First-principles data

PBEsol predicts that perovskite SrZrO3 with 1 Sr vacancy and 1 O vacancy in 8 formula units (lowest arrangement found, stress-free, space group Pm, pseudocubic axes a ≤ b ≤ c, single domain at 0 K and fixed strain) (remark: the same calculation in r2SCAN+rVV10 missed its lab check; the cell is polar, so this may be a frozen ferroelectric's response) has a lowest principal value of the static dielectric constant κ of 26.6, a principal static dielectric constant ε2 (ε1 ≤ ε2 ≤ ε3) of 33.4 and a largest principal static dielectric constant of 33.6.

LDA predicts that (Y, Al) co-substituted perovskite BaTiO3 (1 Y on Ba sites and 1 Al on Ti sites per 8 formula units) (one quasi-random cell, stress-free, space group Cm, pseudocubic axes a ≤ b ≤ c, single domain at 0 K and fixed strain) (remark: the same calculation in r2SCAN+rVV10 missed its lab check; the cell is polar, so this may be a frozen ferroelectric's response) has a lowest principal value of the static dielectric constant κ of 43.3, a principal static dielectric constant ε2 (ε1 ≤ ε2 ≤ ε3) of 148 and a largest principal static dielectric constant of 248.

PBEsol predicts that (La, Sc) co-substituted perovskite CaTiO3 (1 La on Ca sites and 1 Sc on Ti sites per 8 formula units) (one quasi-random cell, stress-free, space group P1, pseudocubic axes a ≤ b ≤ c, single domain at 0 K and fixed strain) (remark: the same calculation in r2SCAN+rVV10 missed its lab check; the perovskite cell's tilts and polarity may come from its cation order; a very soft mode makes the permittivity uncertain along one axis; functionals disagree on how polar it is; the cell is polar, so this may be a frozen ferroelectric's response; r2SCAN+rVV10 overestimates undoped CaTiO3's permittivity) has a lowest principal value of the static dielectric constant κ of 123, a principal static dielectric constant ε2 (ε1 ≤ ε2 ≤ ε3) of 142 and a largest principal static dielectric constant of 289.

LDA predicts that perovskite CaTiO3 with 1 La and 1 K for Ca per 8 formula units (lowest arrangement found, stress-free, space group R3, pseudocubic axes a ≤ b ≤ c, single domain at 0 K and fixed strain) (remark: the same calculation in r2SCAN+rVV10 missed its lab check; the perovskite cell's tilts and polarity may come from its cation order; the cell is polar, so this may be a frozen ferroelectric's response; r2SCAN+rVV10 overestimates undoped CaTiO3's permittivity) has a lowest principal value of the static dielectric constant κ of 52.1, a principal static dielectric constant ε2 (ε1 ≤ ε2 ≤ ε3) of 144 and a largest principal static dielectric constant of 144.

LDA predicts that perovskite SrHfO3 with 4 Sn for Hf in 8 formula units (one quasi-random cell, stress-free, space group P-1, pseudocubic axes a ≤ b ≤ c, single domain at 0 K and fixed strain) (remark: the same calculation in r2SCAN+rVV10 missed its lab check) has a lowest principal value of the static dielectric constant κ of 19.0, a principal static dielectric constant ε2 (ε1 ≤ ε2 ≤ ε3) of 20.4 and a largest principal static dielectric constant of 22.0.

PBEsol gives (Nd, Al) co-substituted perovskite CaTiO3 (4 Nd on Ca sites and 4 Al on Ti sites per 8 formula units) (one quasi-random cell, stress-free, space group P1, pseudocubic axes a ≤ b ≤ c, single domain at 0 K and fixed strain) (remark: the same calculation in r2SCAN+rVV10 missed its lab check; the perovskite cell's tilts and polarity may come from its cation order; the cell is polar, so this may be a frozen ferroelectric's response; r2SCAN+rVV10 overestimates undoped CaTiO3's permittivity) a lowest principal value of the static dielectric constant κ of 33.9, a principal static dielectric constant ε2 (ε1 ≤ ε2 ≤ ε3) of 43.3 and a largest principal static dielectric constant of 46.5.

LDA gives (K, Ta) co-doped Ruddlesden-Popper Sr4Ti3O10 (2 K on Sr sites and 2 Ta on Ti sites per 2 formula units) (lowest arrangement found, stress-free, space group C2, the ideal Ruddlesden-Popper cell's axes a ≤ b, single domain at 0 K and fixed strain) (remark: the same calculation in r2SCAN+rVV10 missed its lab check; the Ruddlesden-Popper cell can't hold tilts that may lower it; the cell is polar, so this may be a frozen ferroelectric's response) a lowest principal value of the static dielectric constant κ of 19.4, a principal static dielectric constant ε2 (ε1 ≤ ε2 ≤ ε3) of 108 and a largest principal static dielectric constant of 111.

LDA gives a perovskite SrZrO3 supercell of 8 formula units with 1 Zr replaced by Y and another 1 by Ta (lowest arrangement found, stress-free, space group P-1, pseudocubic axes a ≤ b ≤ c, single domain at 0 K and fixed strain) (remark: the same calculation in r2SCAN+rVV10 missed its lab check) a lowest principal value of the static dielectric constant κ of 30.3, a principal static dielectric constant ε2 (ε1 ≤ ε2 ≤ ε3) of 37.6 and a largest principal static dielectric constant of 42.5.

LDA gives an anatase TiO2 supercell of 16 formula units with 2 Ti replaced by Nd and 1 O vacancy (lowest arrangement found, stress-free, space group Pm, the ideal anatase cell's axes a ≤ b, single domain at 0 K and fixed strain) (remark: the same calculation in r2SCAN+rVV10 missed its lab check; the anatase cell is partly reconstructed; a very soft mode makes the permittivity uncertain along one axis; functionals give different space groups; the cell is polar, so this may be a frozen ferroelectric's response) a lowest principal value of the static dielectric constant κ of 23.0, a principal static dielectric constant ε2 (ε1 ≤ ε2 ≤ ε3) of 36.5 and a largest principal static dielectric constant of 107.

PBEsol gives a rutile TiO2 supercell (16 formula units) with 1 In substituting for Ti and 1 Cl for O (lowest arrangement found, stress-free, space group Cm, the ideal rutile cell's axes a ≤ b, single domain at 0 K and fixed strain) (remark: the same calculation in r2SCAN+rVV10 missed its lab check; the rutile cell can't hold a distortion that may lower it; a very soft mode makes the permittivity uncertain along one axis; the cell is polar, so this may be a frozen ferroelectric's response; undoped rutile TiO2 comes out much too soft) a lowest principal value of the static dielectric constant κ of 37.1, a principal static dielectric constant ε2 (ε1 ≤ ε2 ≤ ε3) of 146 and a largest principal static dielectric constant of 530.

r²SCAN+rVV10 with PBEsol's Born charges and ε∞ predicts that Y/Sb co-substituted rutile TiO2 (1 Y and 1 Sb per 16 f.u., each replacing one Ti) (lowest arrangement found, stress-free, space group Cm, the ideal rutile cell's axes a ≤ b, single domain at 0 K and fixed strain) (remark: this method missed its lab check; the rutile cell can't hold a distortion that may lower it; a very soft mode makes the permittivity uncertain along one axis; functionals disagree on how polar it is; the cell is polar, so this may be a frozen ferroelectric's response; undoped rutile TiO2 comes out much too soft) has a lowest principal value of the static dielectric constant κ of 185, a principal static dielectric constant ε2 (ε1 ≤ ε2 ≤ ε3) of 270 and a largest principal static dielectric constant of 710.

r²SCAN+rVV10 with PBEsol's Born charges and ε∞ predicts that (Na, Nb) co-substituted perovskite CaTiO3 (2 Na on Ca sites and 2 Nb on Ti sites per 8 formula units) (one quasi-random cell, stress-free, space group P1, pseudocubic axes a ≤ b ≤ c, single domain at 0 K and fixed strain) (remark: this method missed its lab check; the perovskite cell's tilts and polarity may come from its cation order; the cell is polar, so this may be a frozen ferroelectric's response; its force constants are noisier than usual; r2SCAN+rVV10 overestimates undoped CaTiO3's permittivity) has a lowest principal value of the static dielectric constant κ of 69.7, a principal static dielectric constant ε2 (ε1 ≤ ε2 ≤ ε3) of 156 and a largest principal static dielectric constant of 204.

LDA gives a perovskite BaZrO3 supercell of 8 formula units with 1 Zr replaced by Ga and another 1 by Nb (lowest arrangement found, stress-free, space group C2/m, pseudocubic axes a ≤ b ≤ c, single domain at 0 K and fixed strain) (remark: the same calculation in r2SCAN+rVV10 missed its lab check) a lowest principal value of the static dielectric constant κ of 46.9, a principal static dielectric constant ε2 (ε1 ≤ ε2 ≤ ε3) of 52.1 and a largest principal static dielectric constant of 63.7.

LDA gives (Nd, Al) co-substituted perovskite SrTiO3 (1 Nd on Sr sites and 1 Al on Ti sites per 8 formula units) (one quasi-random cell, stress-free, space group P1, pseudocubic axes a ≤ b ≤ c, single domain at 0 K and fixed strain) (remark: the same calculation in r2SCAN+rVV10 missed its lab check; the cell is polar, so this may be a frozen ferroelectric's response; omits the quantum motion that keeps real SrTiO3 non-polar) a lowest principal value of the static dielectric constant κ of 116, a principal static dielectric constant ε2 (ε1 ≤ ε2 ≤ ε3) of 149 and a largest principal static dielectric constant of 186.

PBEsol predicts that perovskite (SrHfO3)_8 containing 1 substitutional Zn at Sr positions (stress-free, space group Pm, pseudocubic axes a ≤ b ≤ c, single domain at 0 K and fixed strain) (remark: the same calculation in r2SCAN+rVV10 missed its lab check) has a lowest principal value of the static dielectric constant κ of 24.2, a principal static dielectric constant ε2 (ε1 ≤ ε2 ≤ ε3) of 26.9 and a largest principal static dielectric constant of 29.4.